Simulation summary

ωB97X-D3(BJ) gives the exit-channel complex of the gas-phase HfI4 + Si2Cl6 → Hf(SiCl3)I3 + SiCl3I silylation (S = 0) a Si–I distance (bond formed in the reaction) of 2.44 Å and a Mayer bond index of the Si-I bond that the reaction creates of 1.07.